First-principles data

OH-terminated α-cristobalite SiO2(101) bearing 4.9 single Si–OH groups per square nanometer, surface O atom (bonded to H and Si, and to Hf of the adsorbate; level with the adsorbate-free surface's top heavy atom) beside the adsorbed product of the step Hf-O-H* + AlMe3 → Hf-O-AlMe2* + CH4 (earlier: HfCl4 binds at O-H and loses Cl as HCl, then H2O replaces the grafted group's Cl with OH, releasing HCl (three times)), surface coverage 0.61 nm⁻² / r²SCAN ΔSCF on r²SCAN+rVV10 geometries (remark: its lab check passed, but had no case like this; the product may have lower forms) / O 1s binding energy (referenced to the vacuum level of the adsorbate-free surface, calibrated to one measured line) 539.98 eV / O 1s core-level shift with respect to the substrate line 2.01 eV / initial-state term of ΔE_B(O 1s) relative to the substrate line 1.80 eV / final-state contribution to the O 1s core-level shift relative to the substrate peak 0.21 eV
clean m-HfO2(001), surface O atom (bonded to 2 Hf, and to Si of the adsorbate; 0.1 Å above the adsorbate-free surface's top heavy atom) beside reacted SiH4 (split into SiH3 (on Hf and O) and H (on Hf)), surface coverage 0.95 nm⁻² / HSE06 ΔSCF on r²SCAN+rVV10 geometries (remark: its lab check passed, but had no case like this; the surface is metastable, as it has a lower form; other products may be lower) / O 1s binding energy (referenced to the vacuum level of the adsorbate-free surface, calibrated to one measured line) 537.47 eV / O 1s core-level shift with respect to the substrate line 1.43 eV
(0001)-oriented α-Al2O3 with its surface hydroxylated to 15.3 bridging OH per nm², surface O atom (bonded to 2 Al, and to Al of the adsorbate; level with the adsorbate-free surface's top heavy atom; one of 3 alike) beside the adsorbed product of the step O-H* + (O)2AlCl* → (O)3Al* + HCl (earlier: AlCl3 monomer binds at O-H and loses Cl as HCl, then the grafted group loses Cl as HCl to another O-H), surface coverage 0.73 nm⁻² / PBEsol ΔSCF on r²SCAN+rVV10 geometries (remark: its lab check passed, but had no case like this; the product may have lower forms) / O 1s binding energy (referenced to the vacuum level of the adsorbate-free surface, calibrated to one measured line) 534.10 eV / O 1s core-level shift with respect to the substrate line -0.24 eV
clean (110) surface of molybdenum, O atom (bonded to N, and to 2 Mo of the surface) of intact adsorbed NO, surface coverage 0.89 nm⁻² / RPBE ΔSCF on r²SCAN+rVV10 geometries / O 1s core-level binding energy relative to E_F (calibrated against one experimental peak) 531.38 eV